Simulation summary

Within vdW-DF2, Ca3Te2Se (space group Immm, orthorhombic) (remark: without LO-TO splitting) is found to have a highest optical phonon frequency at Γ of 181 cm^-1. Within HSE06 hybrid DFT, TaCoO3 (space group R-3, rhombohedral) (at the lattice parameters of CoVO3) (remark: doubtful) is found to have a calculated E_gap of 0.42 eV.